crystal; symmetry; case; method; fault-induced potential step ΔV (electron potential energy), crossing towards the cation face [eV]
zinc selenide (ZnSe); F-43m; (111) intrinsic stacking fault, under 3% compressive strain along the plane's normal, counting the work against that constant stress; PBEsol on r2SCAN geometries; 0.013